Nb2B3(111)/cubic TaN(100) by r2SCAN+rVV10 => work of separation 3.20 J/m², shortest distance across 2.11 Å, contact potential 1.27 eV
FeP2(101)/Na2S(111) by r2SCAN+rVV10 => work of separation 0.545 J/m², shortest distance across 2.20 Å, interface dipole 2.15 eV
LaPd3(110)/Fe(110) by r2SCAN+rVV10 => work of separation 4.00 J/m², shortest distance across 2.51 Å, contact potential -0.694 eV
cubic ZrO2(111)/KYS2(0001) by r2SCAN+rVV10 => work of separation 0.216 J/m², shortest distance across 2.88 Å, interface dipole 1.24 eV
ScS(100)/cubic La(100) by r2SCAN+rVV10 => work of separation 1.62 J/m², shortest distance across 2.89 Å, contact potential -0.0733 eV
Cs2PbCl6(111)/Si(100), lattice match 3 by r2SCAN+rVV10 => work of separation 1.63 J/m², shortest distance across 2.09 Å, interface dipole 0.197 eV
Ge(111)/PrNbO4(110), lattice match 2 by r2SCAN+rVV10 => work of separation 0.962 J/m², shortest distance across 1.86 Å, interface dipole 2.44 eV
Ir2P(110)/MgAl2O4(110) by r2SCAN+rVV10 (remark: this method failed a lab check: work of separation) => work of separation 1.57 J/m²
La2O2Te(102)/Li3P(10-10) by r2SCAN+rVV10 => work of separation 0.890 J/m², shortest distance across 1.80 Å, interface dipole 0.123 eV
InAs(100)/AgCl(100) by r2SCAN+rVV10 => work of separation 0.814 J/m², shortest distance across 2.52 Å, interface dipole -0.0214 eV
Fm-3m Au(111) on I41/a SrMoO4(112) by r2SCAN+rVV10 (remark: this method failed a lab check: work of separation) => work of separation 0.530 J/m²
MgH2(100)/Ge(100) by r2SCAN+rVV10 => work of separation 1.08 J/m², shortest distance across 1.57 Å, interface dipole -0.493 eV